Computed values

We ran DFT (r2SCAN) on Al$_4$Ga$_2$Pt$_3$ (P$\bar{3}$m1) and found that its cell volume per atom is 17.2 Å^3/atom.
We ran r2SCAN+D4 with independent particles and HSE06's gap on 3R-MoTe$_2$ and found that its difference in optical absorption threshold between polarizations is 0.45 eV.
We ran DFT (r2SCAN) on BiCa$_2$ (I4/mmm) and found that its formation energy from the elements is -0.93 eV per atom.
When SrCuSbF (P4/nmm) is calculated with DFT (PBEsol), the ρ(300 K) for 8 nm × 8 nm wire is 36.4 uOhm cm.
When CaGe$_2$Pd$_2$ (I4/mmm) is calculated with DFT (PBEsol), the cell volume per atom is 18.4 Å^3/atom.
We ran GW (G0W0 from r2SCAN) on Mg2Pt3O8 (R-3m) and found that its calculated band-gap energy is 3.56 eV.
When CCuNSe (P6$_3$mc) is calculated with r2SCAN+D4, the cell volume per atom is 19.2 Å^3/atom.
When KBa4Sb3O (I4/mcm) is calculated with DD-r2SCANH with spin-orbit coupling, the calculated band-gap energy is 1.93 eV.
We ran Boltzmann equation in PET-MAD, on a structure that the potential relaxed and DFT didn't on Rb$_2$Se$_3$ (Cmc2$_1$) (temperature: 300) and found that its coherence fraction κ$_C$/κ$_L$ at 300 K (MLIP, BTE) is 18 %, its relative contribution of four-phonon processes to the scattering of heat-carrying modes at 300 K, from the Boltzmann transport equation with a machine-learned potential is 11 % and its Λ$_{50}$ at 300 K (phonon BTE, MLIP) is 9.3 nm.
When PtRb$_2$Te$_2$ (Immm) is calculated with r2SCAN+rVV10 (remark: without LO-TO splitting), the highest phonon wavenumber at q = 0 (without LO–TO splitting) is 181 cm-1.
We ran the Bethe-Salpeter equation (on r2SCAN's bands) on Al$_2$CF$_2$ (P$\bar{3}$m1) and found that its E$_b$^BSE (lowest singlet exciton) is 0.367 eV and its exciton singlet–triplet splitting is 14.3 meV.
We ran isotropic Eliashberg theory in PBEsol on Li3Al2 (R-3m) and found that its superconducting T$_c$ within the isotropic approximation to Eliashberg theory is 0.0 K.
When BeCTi (P$\bar{6}$m2) is calculated with DFT (r2SCAN), the minimum over directions of the r2SCAN phonon-limited resistivity ρ at 300 K is 11.97 uOhm cm, the r2SCAN electrical resistivity anisotropy ratio (max/min) is 1.08, the phonon-limited resistivity at 77 K from the Ziman formula (r2SCAN) is 0.47 uOhm cm, the temperature coefficient of resistivity (TCR) due to electron-phonon scattering at 300 K, calculated with r2SCAN is 0.51 % per K, the τ$_{Drude}$(300 K) is 86.7 fs and the unscreened plasma frequency ω$_p$ from the r²SCAN functional is 2.11 eV.
When AsIr$_2$SbZr$_2$ (P$\bar{4}$m2) is calculated with r2SCAN+rVV10, the calculated band-gap energy is 1.17 eV.
We ran hybrid DFT (HSE06) on AlInN$_2$ (I$\bar{4}$2d) and found that its formation energy from the elements is -0.68 eV per atom.
When Li$_{17}$Rh$_6$Sr$_6$ (Fm$\bar{3}$m) is calculated with DFT (r2SCAN), the formation energy from the elements is -0.07 eV per atom.
We ran hybrid DFT (HSE06) on AgF$_6$InRb$_2$ (I4/m) and found that its magnetic moment per atom is 0.00 μB per atom.
We ran r2SCAN+rVV10 on AgBiS2 (R-3m) and found that its static ε$_r$ is 72.5.
When CaMg2P2 (P-3m1) is calculated with an optimally tuned hybrid (PBE-based), the calculated direct–fundamental bandgap difference (optimally tuned hybrid functional) is 1.13 eV, the tuned short-range Hartree–Fock exchange fraction is 26.3 % and the ⟨r²⟩ − ⟨r⟩² of the Wannier function used for tuning is 3.02 Å².
When Hg$_2$NaSr (Amm2) is calculated with DFT (r2SCAN), the cell volume per atom is 30.8 Å^3/atom.
When Li$_3$Zn (Fm$\bar{3}$m) is calculated with DFT (PBEsol), the electron-phonon-coupling-weighted log-average phonon energy is 10.3 meV, the clean-limit London penetration depth is 39 nm, the ξ$_0$ (clean limit) is 174 nm, the relative width of the superconducting gap distribution on the Fermi surface is 33 % and the product λ⟨ω²⟩ of EPC constant and mean square phonon frequency is 284 meV².
When LaIr2Si2 (I4/mmm) is calculated with DFT (PBEsol), the electron-phonon-coupling-weighted log-average phonon energy is 19.8 meV, the clean-limit London penetration depth is 57 nm, the ξ$_0$ (clean limit) is 4078 nm and the product λ⟨ω²⟩ of EPC constant and mean square phonon frequency is 256 meV².
We ran DFT (r2SCAN) on CuLaLi$_2$ (Cmcm) and found that its magnetic moment per atom is 0.05 μB per atom.
When FeLiS$_2$ (I$\bar{4}$2d) is calculated with r2SCAN+rVV10, the maximum eigenvalue of the hole effective-mass tensor is 1.33 m0, the splitting between the top two valence bands at the VBM is 0.15 eV, the minimum interband spacing to the next-higher band over near-edge electron states is 0.25 eV and the minimum splitting between the top two valence bands near the VBM is 0.07 eV.